Computed values

Task: estimate the r2SCAN meta-GGA result for VCrC2 [R-3m, no. 166].
Answer: absorption cross section per particle volume (C_abs/V) for a small sphere immersed in water, 400 to 700 nm 12 μm²/μm³ and absorption cross section per particle volume (C_abs/V) for a small sphere immersed in water, 700 to 1350 nm 3.8 μm²/μm³